Calculated properties

## alpha-quartz germanium dioxide [#152]
r²SCAN results
unit-cell parameter a: 4.989 Å
unit-cell parameter c: 5.681 Å
D_calc: 4.256 g cm⁻³
mean nearest-neighbour (NN) spacing: 1.746 Å
measured: a = 4.985, c = 5.648 Å (trigonal), density 4.228 g/cm³ (hexagonal, α-quartz type)

## MgTa2S4 [Pnnm]
SCAN results
calculated bandgap: 0.63 eV

## LaCu₅ [#216]
GGA-PBEsol results
density of states N(E) averaged over approximately EF ± 0.2 eV: 0.481 states/eV per atom
Hill-averaged shear modulus GH: 32.18 GPa
Hill Young's modulus EH: 88.23 GPa
c11: 158.7 GPa
c12: 91.59 GPa
c44: 31.31 GPa

## Mn2FeGa3 [P4/mmm]
LDA (VWN) results
density of states N(E) averaged over approximately EF ± 0.4 eV: 0.751 states/eV per atom
spin polarization near the Fermi level: -32.67 %
largest atomic spin magnetic moment: 2.504 Bohr magnetons